## SiO$_2$(101) (α-cristobalite) with 4.9 F nm⁻², ligand transfer F* + Ga(NMe2)3 → NMe2* + GaF(NMe2)2, which hands NMe2 to a top Si atom (originally bonded to 3 O and 1 F), 1.63 nm² cell
rev-vdW-DF2//r2SCAN+rVV10 results
remark: not checked against measurements
adsorption energy of the reactant in the initial state, negative when bound: -0.49 eV
net reaction energy including product desorption, relative to the separated reactants: -0.08 eV
energy of the adsorbed product state with respect to the separated reactants: -0.62 eV
E$_{des}$ of the gaseous product: 0.54 eV